Computed values

At the r2SCAN level, Ti6CrTe (Pm-3) shows a magnetic moment of 0.00 μ_B/atom.
At the r2SCAN level, Al2ZnB2ON4 (C2/m, #12) shows a calculated smallest valence-to-conduction band separation at the same k-point of 3.11 eV.
At the r2SCAN level, CrV2O7 (I-4m2) shows a formation enthalpy of -2.24 eV/atom.
At the r2SCAN level, TcTlO3 (Pm-3m, #221) shows a maximum local moment m_max of 0.88 Bohr magnetons, a saturation magnetization of 0.00 T, an absolute spin polarisation at the Fermi level of 0.00 % and an energy by which FM order is favored over the best competing order of -59 meV per magnetic atom.